gaseous Zr(MeCp)2(OMe), name: methoxobis(methylcyclopentadienyl)zirconium; ωB97X-D3(BJ); highest Hirshfeld spin population on one methylcyclopentadienyl ligand 0.12; Hirshfeld spin pop. on OMe 0.01